1. orthorhombic HfGeO4 (space group Cmmm), -3.6% biaxial strain in the (100) plane, other dimensions held: HSE06 onset of strong absorption (10 per μm) 6.922 eV, reflectance at 589 nm 10.21 %, refractive index at 589 nm 1.939, extinction coefficient at 589 nm 0.000, refractive index at 193 nm 2.250, extinction coefficient at 193 nm 0.112